Crystal & Symmetry & System & Method & Remark & Result \\
\hline
formation of InCl2 and CH3Cl from InCl3 and CH3 via gas-phase abstraction & - & - & transition-state theory with Eckart tunneling on PW6B95-D3(BJ)//ωB97X-D3(BJ) & - & log10 rate constant (cm3 molecule-1 s-1, 100 °C, high-P limit) -16.9; log10 rate constant (cm3 molecule-1 s-1, 200 °C, high-P limit) -15.8; log10 rate constant (cm3 molecule-1 s-1, 300 °C, high-P limit) -15.1; log10 rate constant (cm3 molecule-1 s-1, 400 °C, high-P limit) -14.5 \\
amorphous SiO2 with 4.1 OH/nm² & - & reaction O-H* + SiH2(NEt2)2 → O-SiH2(NEt2)* + HNEt2 (SiH2(NEt2)2 = bis(diethylamino)silane), cell footprint 1.45 nm² & HSE06-D3(BJ)//r2SCAN+rVV10 & not checked against measurements; one patch of a glass that a learned potential made; the reference surface relaxed to a lower form; the slab has a lower form & E(adsorbed products) − E(separated reactants) -1.49 eV; ΔEr for non-interacting reactants going to non-interacting products -0.94 eV; gaseous product desorption energy 0.55 eV \\
one excess Ga atom in organosilicate low-k dielectric (SiCOH) with 1/4 of bridges as CH2 & - & averaged over cells with only the lowest-energy site of each counted & r2SCAN+rVV10 on r2SCAN geometries & not checked against measurements; the glass is a bond-switching model & (0/+) donor level above the valence band 3.59 eV \\
phosphorus-doped 4H-SiC (P6_3mc) containing 1.0×10²¹ cm⁻³ of substitutional P_C (2.08% of that sublattice) & - & periodically repeated neutral dopants, h site coordinated by 4 Si, r2SCAN lattice constants of the pristine host, site symmetry 3m, no SOC & HSE06 on r2SCAN geometries & this method missed its lab check; another form is close in energy, and other methods may prefer it & height of the Fermi level above the valence band top 3.336 eV; electron optical effective mass 0.429 m_e; ħω_p 1.80 eV \\
hydrogenated amorphous silicon carbonitride (SiCN:H) with 39% H (modelled as Si36N22C28H54) & - & reaction Si-H + CH3OH → Si-OCH3 + H2 of one molecule with one Si-H bond, at one 1.49 Å bond picked as typical, with the attacked Si bonded to 1 H, 2 N and 1 C, and the leaving H to 1 Si, at the transition state & r2SCAN+rVV10 & the glass is a bond-switching model & q_Bader(attacked Si) 2.96 e; partial charge (Bader) on the leaving H -0.50 e; QTAIM charge of the molecule's O atom -1.26 e; AIM charge on the hydrogen atom being transferred 0.44 e \\
Al diffusion along the coincidence interface of Cu(111) with β-Si3N4(0001) & - & 9:1 supercell match, relative rotation 0°, with the strain (-0.3% and -0.3%) applied to Si3N4 & r²SCAN & this method missed its lab check; an idealized interface & activation enthalpy of diffusion in the [-101] direction, including any defect formation enthalpy 1.83 eV; activation enthalpy of diffusion in the [1-21] direction, including any defect formation enthalpy 1.83 eV; change in diffusion activation energy from bulk to boundary (direction of lowest activation energy) -0.06 eV; Qgb − Qv + E_seg (minimum over directions, E_seg < 0 for segregation) -0.33 eV \\
Mo (molybdenum) & Im-3m & [-111] step on the (211) surface, obtained from the unreconstructed stepped (312) surface with single-layer steps and 6.6 Å terraces & LDA on rescaled PBEsol geometries & the same calculation in r2SCAN+rVV10 missed its lab check & energy to form one repeat length of step edge 176 meV; step formation energy β per unit length 65.2 meV/Å \\
the gas-phase oxidative addition Ir(CH2CHCH2)(CO)3 + NH3 → IrH(CH2CHCH2)(NH2)(CO)3 & - & - & PBE0-D3(BJ)//ωB97X-D3(BJ) & the same calculation in ωB97M-V missed its lab check on activation energies & singlet TS enthalpy relative to isolated reactants (T = 298 K) 181.9 kJ mol⁻¹ \\
orthorhombic Pca2_1 HfO2 with La and Al on 6.25% and 6.25% of the cation sites and compensating V_O on 3.12% of the O sites & - & no applied stress, one SQS realization with cell contents Hf28La2Al2O62 & DFT-LDA & not checked against measurements; the polar phase is strongly distorted & lattice parameter a 5.188 Å; b-axis lattice parameter 4.998 Å; lattice parameter c 5.037 Å \\
adsorbate-free Ru(0001) & - & Cl atom (in Cl3Ti; bonded to Ti, and to Ru of the surface; one of 2 alike) of the adsorbed product of the step TiCl4 → TiCl3* + Cl*, adsorbed at a surface density of 0.99 × 10¹⁴ per cm² & r2SCAN+rVV10 & the product may have lower forms & r(Cl-Ti) 2.34 Å; distance from adsorbate Cl to the bonded surface Ru atom 2.64 Å; vertical position with respect to the top non-H surface atom prior to adsorption 2.6 Å \\
reaction 1/2 [IrCl3]2(g) + 1/2 (CH3)2NNH2(g) → Ir(s) + HCN(g) + 3 HCl(g) & - & - & ωB97M(2) with measured sublimation enthalpies & the same calculation in ωB97M-V missed its lab check & ΔHr at 298 K -0.92 eV \\
CuAl2 (copper dialuminide) & I4/mcm & free-standing (110) nanofilm (thickness 2.83 nm), 27-atomic-layer slab, Al-terminated on both sides, unrelaxed spacing of 0.77 Å to the subsurface Cu layer & RPBE on rescaled r2SCAN geometries & not checked against measurements & E − E_bulk per atom (0 K, μ of excess atoms set to that of metallic Cu) 0.054 eV atom⁻¹; surface energy per nominal area at 0 K (excess atoms referenced to Cu metal) 0.81 J/m^2 \\
rutile TiO2 with 1 Si for Ti in 8 formula units & - & (001) film at +2% biaxial strain, space group C2 & r2SCAN+rVV10 & not checked against measurements & mean Ti–X distance (X = bonded atom) 1.946 Å; smallest nearest-neighbor distance around Ti 1.857 Å; Ti effective coordination number 5.6; largest titanium shift from the ideal position 0.18 Å; mean Si–X distance (X = bonded atom) 1.773 Å; smallest nearest-neighbor distance around Si 1.751 Å \\
monoclinic hafnium(IV) oxide & - & Al on the Hf site, charge +1, spin 1, about C1 symmetry, nucleus: O with 3 Hf at 2.05 to 2.15 Å, 4.65 Å from the atom with the most spin & PBEsol on HSE06 geometries & a lower, rearranged state exists & ¹⁷O isotropic hyperfine coupling constant -4.52 MHz; axial component of the ¹⁷O hyperfine tensor, (A∥ − A_iso)/2 -8.43 MHz; spin-up minus spin-down electron count in the atom's Voronoi cell 0.110 electrons \\
interstitial H in amorphous In-Ga-Zn oxide (In:Ga:Zn = 3:1:2) & - & 168-atom sample no. 4 & HSE & a learned potential made the glass; not checked against measurements; the RPA puts such levels lower in energy & (+1/-1) transition level below the conduction band minimum (most stable site for each charge state, hydride only for charge -1) -1.14 eV; defect level +1/-1 below EC (positive = below the CBM), with each charge state at its minimum-energy site -0.74 eV \\
MoI2* on tetragonal MoSi2(110) (Mo/Si termination) & - & - & RPBE//rev-vdW-DF2 & the same calculation in rev-vdW-DF2 missed its lab check & formation energy, ΔE_form, using solid Mo, HI gas and H2 gas as references -1.98 eV \\
vacant O site with 2 N occupying 2 adjacent O sites, near the amorphous HfO2/amorphous InGaZn4O7 interface & - & within non-crystalline HfO2, 0.2 Å from interface no. 1 & HSE & one site in one model; the defect moves or rebonds away from this site & total spin magnetic moment (q = 0) 0.00 μB \\
ZnS & F-43m & slip by 1/2[1-10] on (111), in the shuffle set, with 2×10²⁰ free electrons per cm³ & PBEsol on r2SCAN geometries & not checked against measurements & unstable stacking fault energy γ_usf with in-plane relaxation also allowed 798 mJ/m² \\
amorphous 2:1:2 indium-gallium-zinc oxide & - & In atom (bonded to 5 O; 2.62 Å from the defect) at an O vacancy holding two H (charge +2; as one H on metal and a hydroxyl; the missing O was bonded to 1 In, 1 Ga and 2 Zn; nearest metals Zn at 1.8 Å, Zn at 2.0 Å, Ga at 2.2 Å, In at 2.9 Å and Zn at 3.3 Å) & HSE06 on r2SCAN geometries & such values missed their lab check, which had only other elements; a learned potential made the glass; the sign means little, as η is near 1 & nuclear quadrupole interaction constant C_Q(¹¹⁵In) -196 MHz \\
amorphous In2O3 capped with amorphous HfO2 & - & In atom (bonded to 5 O at 2.09 to 2.19 Å; 2.6 Å from the defect's centre; 2.4 Å into the amorphous In2O3 from the interface) at an O vacancy with added 2 H (charge +4; 2.1 Å into the amorphous In2O3 from the interface) in a stack & PBEsol ΔSCF on HSE06 geometries & atoms' shifts narrowly missed their lab check; one small model of the interface; the passivant doesn't stay bonded at the defect & In 3d BE shift (reference: mean peak position inside the amorphous In2O3, defect absent) 0.26 eV; In 3d core-level shift in the initial-state approximation, relative to the average for atoms inside the amorphous In2O3 in the absence of the defect 0.27 eV; core-hole screening part of the indium 3d XPS peak shift from the mean position inside the defect-free amorphous In2O3 layer -0.01 eV \\
beta-trisilicon tetranitride & - & C on the Si site paired with B on the Si site, lowest-energy structure taken separately for each charge & r²SCAN & the pair may not be bound; its two charges lie on unlike sites or axes; not checked against measurements & (-/0) acceptor level above the valence band 0.94 eV; pressure coefficient of the (0/-1) charge transition level with respect to the valence band edge -39 meV/GPa; pressure coefficient of the (0/-1) transition level relative to the conduction band, as depth below the CBM 54 meV/GPa \\
bare amorphous InGaZnO4 & - & C atom (bonded to 3 H and Ga, and to Zn of the surface) of intact adsorbed GaMe3, coverage 0.86 per nm² & PBEsol ΔSCF on r2SCAN+rVV10 geometries & its lab check passed, but had no case like this; one small patch, and a learned potential made the glass; at best metastable, as a reacted form is lower & C 1s binding energy (referenced to the vacuum level of the adsorbate-free surface, calibrated to one measured line) 289.60 eV \\
H_i defect in amorphous In-Ga-Zn oxide, cation ratio In:Ga:Zn = 2:1:1 & - & EF − E_CBM = 0, Δμ = 0 with respect to ½H2 & HISS & a learned potential made the glass; not checked against measurements & formation energy spread (1σ) over sites at charge +1 0.26 eV; standard deviation of E_form across sites for q = -1 (only the hydride included at q = -1) 0.29 eV \\
otherwise H-terminated Si(110) & - & reaction AsH2C(CH3)3(g) → AsHC(CH3)3* + H* (dissociative adsorption) at two bonded surface atoms (bare Si and bare Si), cell cross-section 1.25 nm² parallel to the surface & r2SCAN+rVV10 & - & As-Si bond length of the newly formed bond in the product 2.40 Å; H-Si bond length of the newly formed bond in the product 1.50 Å \\
amorphous Al2O3 with 7.2 OH/nm² & - & inhibitor layer of pentanenitrile (bound by BuCN + H* → C5H10N*), cell footprint 1.11 nm² & rev-vdW-DF2//r2SCAN+rVV10 & r2SCAN+rVV10 missed its lab check on layers' densities and losses; one patch of a glass that a learned potential made; sensitive to the site; the slab has a lower form; this layer may not form & number of molecules per unit area at saturation (until sites run out or further molecules gain over 0.5 eV less than the first) 4.5 molecules per nm² \\
gas-phase dissociation Al(vinyl)Cl⁺ → Al(vinyl)⁺ + Cl & - & - & ωB97M-V//ωB97X-D3(BJ) & not checked against measurements & dissociation energy at 0 K 4.41 eV \\
Zr:HfO2 in the antipolar Pbca phase, 25 cation% Zr & - & no applied stress, one SQS realization with cell contents Hf24Zr8O64 & DFT-LDA & not checked against measurements & energy relative to the polar orthorhombic Pca2_1 phase -17.2 meV per formula unit \\
adsorbate-free Cu(111) & - & C atom (in C5H5; bonded to H and 2 C) of reacted MgCp2 (split into C5H5Mg (on Cu) and C5H5 (on Cu)), adsorbed at a surface density of 1.14 × 10¹⁴ per cm² & RPBE ΔSCF on r2SCAN+rVV10 geometries & its lab check passed, but had no case like this; other products may be lower & C 1s core-level binding energy relative to EF (calibrated against one experimental peak) 284.22 eV \\
antiparallel bilayer of PtSe2 on SnS2 midway between AbC AcB and AbC BaC stacking & - & stacking listed bottom to top, anions in uppercase, layers strained to a common in-plane lattice constant & optB86b-vdW & not checked against measurements & electrostatic potential of the top vacuum region relative to the bottom one 13.0 mV \\
clean platinum (111) surface & - & MoCl5 adsorbed on a full inhibitor layer of 3-hexyne (bound by hexyne → C6H9* + ½ H2; 3.0 per nm²), less one molecule per cell,, cell footprint 1.67 nm² & transition-state theory on r2SCAN+rVV10 & not checked against measurements; with estimated vibrations & Arrhenius activation energy Ea,des for desorption of the intact molecule, T = 400 °C 1.99 eV; log10 of the prefactor of molecular desorption in s⁻¹ at 400 °C 18.2; log10 of the rate constant for non-dissociative desorption in s⁻¹ at 250 °C -1.1; log10 of the rate constant for non-dissociative desorption in s⁻¹ at 400 °C 3.2; log10 of the rate constant for non-dissociative desorption in s⁻¹ at 550 °C 5.9 \\
IrCuAl2 & Cmme & geometry optimized at the r²SCAN level, axis convention a < c < b & LAK & - & ballistic conductance per unit area across the (111) plane 0.0971 ×10¹⁵ S/m² \\
solid Co(C8H12)(C7H7O) (C8H12 has SMILES CC1=C(C)C(C)=C1C, C7H7O has SMILES CC([O-])=C1C=CC=C1) & - & 2 formula units per primitive cell of the P-1 molecular crystal & rev-vdW-DF2 & this method missed its lab check on differences between like compounds; this functional's sublimation energies depend on the pseudopotentials & energy of sublimation in the static-lattice approximation 110.6 kJ mol⁻¹; enthalpy of sublimation at 298 K, estimated as the static sublimation energy minus 2RT 105.6 kJ mol⁻¹; energy required to separate the crystal into isolated molecules frozen at their crystal geometry 115.2 kJ mol⁻¹; molecular relaxation energy (gas-phase minimum minus isolated molecule at its crystal geometry) -4.6 kJ mol⁻¹ \\